Simulation summary

MgHg3Ge2Se8 (#5), under biaxial strain of +1.6% in the (001) plane by PET-OMat-S (machine-learned potential) → energy relative to the unstrained cell 2.689 meV/atom, mean in-plane stress, positive in tension 0.921 GPa